[ωB97M-V/SMD//B3LYP-D4 with no outer waters] [GaF3(OH)(H2O)]- (solvent: water), trigonal bipyramidal, S = 0: q_IAO(Ga) = 1.43 e, mean q_IAO per F ligand = -0.67 e, IAO charge on the hydroxide ligand = -0.57 e, IAO charge on the water ligand = 0.14 e, net atomic charge of the most positive H from IAO population analysis = 0.427 e